First-principles data

[PBEsol+DMFT] NbTaS2Se2 [C2/m, no. 12]: long-time d-shell moment in the paramagnet (maximum over sites) = 0.161 Bohr magnetons, maximum instantaneous local moment of a d shell = 1.703 Bohr magnetons, quasi-particle mass in units of the bare band mass = 1.072